Calculated properties

Formula, Space group, Method, Surface energy [J m-2]
(102) orthorhombic Tb2Al surface, "Pnma, #62", DFT-r2SCAN, 1.3